Calculated properties

At the DFT (r2SCAN) level, Li4RhOsO6 (C2) shows an average on-site plus induced spin moment μs per Os of 3 Bohr magnetons. According to DFT (r2SCAN), W2RuB2 (#71) has an average on-site plus induced spin moment μs per Ru of 0.31 Bohr magnetons. At the r2SCAN+U level, Na2Co(HPO3)2 (#19) shows an average on-site plus induced spin moment μs per Co of 3 Bohr magnetons. At the r2SCAN+U+rVV10 level, Cs3TlV2Cl9 (#12) shows an average on-site plus induced spin moment μs per V of 2.5 Bohr magnetons.